Simulation summary

monoclinic C5H8NO3PS [No. 14], 4.5 GPa by MACE-MPA-0+D3(BJ) (machine-learned potential) (remark: doubtful: it relaxed to a cell whose proportions differ from the given one's by over 8%; without LO-TO splitting) -> top zone-centre optical mode 3193 cm-1
monoclinic Hf6AlGa2N3 [No. 12] by PBEsol (remark: without LO-TO splitting) -> top zone-centre optical mode 551 cm-1
rhombohedral SnGeSeTe [No. 160] by MACE-MPA-0 (machine-learned potential) (remark: without LO-TO splitting) -> top zone-centre optical mode 168 cm-1
tetragonal In4BP5 [No. 119] by PBEsol (remark: without LO-TO splitting) -> top zone-centre optical mode 572 cm-1
rhombohedral CaZrN2 [No. 166] by r2SCAN (remark: without LO-TO splitting) -> top zone-centre optical mode 615 cm-1
CH4N2O [P21212], at 1 GPa by rVV10 (remark: without LO-TO splitting) -> top zone-centre optical mode 3479 cm-1
CoNiPt2 [P-6m2] by EAM (force field) (remark: without LO-TO splitting) -> top zone-centre optical mode 267 cm-1
triclinic C5H8BrIN2OSe [No. 2] by HSE06+D3(BJ) (remark: without LO-TO splitting) -> top zone-centre optical mode 3452 cm-1
ScAuIn5 [P4/mmm] by PET-OMAD-S (machine-learned potential) (remark: without LO-TO splitting) -> top zone-centre optical mode 167 cm-1
Y2In2Ge2N [I4/mmm] by PET-OMAD-S (machine-learned potential) (remark: without LO-TO splitting) -> top zone-centre optical mode 473 cm-1
TaAu2Pd [Pmmn] by PET-OMat-S (machine-learned potential) (remark: without LO-TO splitting) -> top zone-centre optical mode 188 cm-1
triclinic C18H12Br4 [No. 2], 4 GPa by rVV10 (remark: without LO-TO splitting) -> top zone-centre optical mode 3161 cm-1